Simulation summary

## orthorhombic Ag5 Cu3 Pd1 (Imm2)
EAM (force field) results
transverse speed of sound in a polycrystal: 1.912 km/s
elastic Debye temperature: 258.1 K

## rhombohedral Cd1 K2 P2 Rb2 (R-3m)
r2SCAN results
lattice constant a: 5.879 Å
lattice constant c: 26.89 Å

## orthorhombic Ru1 Ta5 (010) surface (Cmmm), 13.7 Å film
PBEsol results
work function: 4.80 eV

## orthorhombic In1 Sn3 Ti12 (Pmmm), neutral Ti monovacancy (site 3 of 5), 32-atom cell
r2SCAN+SOC results
density of states within about 0.4 eV of the Fermi level: 1.378 states/eV per atom

## rhombohedral vanadium ditelluride (R3m), two-dimensional structure, 2 layers
LDA results
net moment: 0.28 μB per atom

## hexagonal As1 Pt1 Sr1 (11-20) surface (P-6m2), 8.5 Å film
r2SCAN+SOC results
work function: 3.61 eV

## tetragonal Mo2 Ta1 V1 W4 (P-4m2)
PBEsol results
volume: 15.5 Å³ per atom

## monoclinic Mn1 Ni1 O6 Y2 (C2/m), neutral H interstitial defect, 40-atom cell
r2SCAN+rVV10 results
net spin moment of the cell: 21 μB
largest spin moment on one atom: 2.743 μB

## monoclinic Cr3 Sc1 W2 (Cm)
r2SCAN+rVV10 results
density of states within about 0.4 eV of the Fermi level: 0.845 states/eV per atom
energy of mixing from ScCr5 and ScW5 in the C2/m structure: 54.67 meV/atom

## tetragonal As1 Cu5 Sn1 (P4/mmm), Pb atom occupying an As lattice site, 1 in 4
PBEsol results
density of states within about 0.4 eV of the Fermi level: 0.295 states/eV per atom

## monoclinic Ca1 Se4 Y2 (P2/m), Te atom occupying a Se lattice site (5-fold site), 1 in 16
LDA results
remark: doubtful: it includes the strain energy of another functional's geometry
substitution energy: 0.96 eV

## SrRhGe3 (I4mm)
r2SCAN results
lattice constant a: 4.459 Å
lattice constant c: 10.12 Å
density: 6.737 g/cm³
mean distance to the nearest neighbour: 2.613 Å
shortest distance between two atoms: 2.425 Å

## orthorhombic S1 Se1 Te6 Zn8 (Pmm2)
r2SCAN results
lattice constant a: 8.457 Å
lattice constant b: 8.465 Å
lattice constant c: 5.938 Å

## orthorhombic Ca1 Ga1 In3 Ti2 (Fmm2)
PBEsol results
longitudinal speed of sound in a polycrystal: 4.680 km/s
transverse speed of sound in a polycrystal: 2.671 km/s
elastic Debye temperature: 323.2 K

## CsLiMnTe2 (I-4m2)
r2SCAN results
remark: not the ground state
lattice constant a: 4.599 Å
lattice constant c: 15.65 Å

## monoclinic Ba6 F2 N1 O3 (C2/m)
PBEsol results
lowest optical phonon at the zone centre (negative if imaginary): 67.09 cm⁻¹

## monoclinic cadmium stannate (110) surface (C2/m), 12.5 Å film
HSE06 results
mean distance to the nearest neighbour: 2.074 Å
distance between the film's outermost nuclei: 10.74 Å
shortest distance between two atoms: 1.975 Å

## tetragonal Ca2 Pd3 Pt1 Si4 (P-4m2), neutral antisite Ca on the Pd sublattice (4-fold site), 40-atom cell
WC results
density of states within about 0.4 eV of the Fermi level: 0.430 states/eV per atom

## tetragonal Mo1 W2 (I4/mmm)
HSE03 results
calculated band gap: 0.00 eV

## triclinic Bi1 O3 Y3 (P-1), P atom occupying an O lattice site (site 3 of 3), 1 in 12
r2SCAN+rVV10 results
substitution energy: 4.14 eV

## tetragonal Ir8 Pt1 (100) surface (I4/mmm), 12.2 Å film
HSE06 results
density of states within about 0.2 eV of the Fermi level: 0.753 states/eV per atom

## tetragonal Au2 Ti1 (I4/mmm), Lu atom occupying an Au lattice site, 1 in 18
MACE-MPA-0 (machine-learned potential) results
substitution energy: 0.91 eV

## tetragonal Ba2 Bi1 Cu3 O6 (P4/mmm), neutral Cu monovacancy (10-fold site), 48-atom cell, from the pure elements
r2SCAN+SOC results
remark: doubtful: it includes the strain energy of another functional's geometry
defect formation energy: 1.93 eV

## monoclinic Hg1 S1 Se1 Te1 Zn2 (Cm)
Stillinger-Weber (force field) results
transverse speed of sound in a polycrystal: 2.054 km/s
elastic Debye temperature: 234.1 K

## tetragonal ordered Hf₁.₅Zr₀.₅Pd (P4mm), neutral antisite Zr on the Hf sublattice (next to 9 Hf and 5 Pd), 24-atom cell
vdW-DF3-opt2 results
density of states within about 0.4 eV of the Fermi level: 0.674 states/eV per atom

## cubic Ni1 Ti2 W1 (Fm-3m), neutral antisite Ni on the W sublattice, 32-atom cell, from the pure elements
r2SCAN results
defect formation energy: -0.83 eV

## monoclinic Cd1 Mg2 O4 Zn1 (Pm), neutral Mg monovacancy (site 1 of 4), 32-atom cell
HSE06 results
remark: doubtful
calculated widest gap near the Fermi level: 1.111 eV

## M-type lutetium tantalate
OFR2 results
calculated widest gap near the Fermi level: 4.137 eV
calculated gap between filled and empty levels: 4.137 eV

## tetragonal Al1 Pd8 (I4/mmm)
MACE-MPA-0 (machine-learned potential) results
remark: without LO-TO splitting
top optical phonon: 204 cm⁻¹

## monoclinic Br2 Cl1 Y1 (C2/m)
r2SCAN+D3(BJ)-ATM+SOC results
calculated smallest direct gap: 4.294 eV

## orthorhombic Pd1 Sn5 (Fmmm), Bi atom occupying a Sn lattice site (site 1 of 3), 1 in 20
LDA (VWN) results
density of states within about 0.4 eV of the Fermi level: 0.443 states/eV per atom

## orthorhombic Ca1 O5 V2 (Pmmn), Ta atom occupying a vanadium lattice site, 1 in 8
r2SCAN results
remark: doubtful: the moment doesn't fit the electron count, so bands are partly filled on this k-mesh
net spin moment of the cell: 1.113 μB
largest spin moment on one atom: 1.000 μB